First-principles data

When a neutral Ge vacancy (next to 4 Pb) in SnPb2CGe2 (P3m1) (24-atom cell) is calculated with DFT-PBE, the density of states within about 0.4 eV of the Fermi level is 0.389 states/eV per atom.